Calculated properties

Compound & Functional & Remark & Activation energy for migration of the Hf interstitial or interstitialcy along [1-20] [eV] \\
\hline
Hf diffusion along the Σ5(210)[001] STGB in fcc Ir & DFT-PBEsol & the same calculation in r2SCAN missed its lab check; may depend on the cell's width & 3.10 \\